Computed values

With MACE-MPA-0+D3(BJ) (machine-learned potential), we obtain for BaRhO6I (P312) a lowest ω_opt(Γ) (< 0 if imaginary) of 90.55 cm^-1.

With LDA, we obtain for CuScAl4O8 (R3m) an electron effective mass of 0.47 m_e.

Calculations on BaMgAsH (P3m1) with PET-OMat-S (machine-learned potential) yield a stiffness matrix element C44 of 31.07 GPa, a νH of 0.219, a polycrystalline P-wave velocity of 3.979 km s⁻¹, a polycrystalline transverse sound velocity of 2.386 km s⁻¹ and a Debye characteristic temperature from elastic data of 277.0 K.

With OFR2, we obtain for VNi (P2_1/m) (uniaxial [010] strain of +0.8%) a mean atomic volume of 12 Å^3/atom.

With rigid-ion Morse (force field), we obtain for Mg2SiGeO6 (R3) a Debye characteristic temperature from elastic data of 714.0 K.

With GGA-PBEsol, we obtain for In2Te5 (I4/m) (ε_biax = -4.5% in the (001) plane) (remark: doubtful) a low-frequency dielectric constant of 31.

With PET-MAD-S 1.6+D3(BJ) (machine-learned potential), we obtain for InGa4Sb5 (Imm2) a heat of formation of -0.2 eV atom⁻¹.

Calculations on CaSc2O4 (Cmcm) with GW (G₀W₀@r²SCAN) yield a theoretical electronic band gap of 5.0 eV.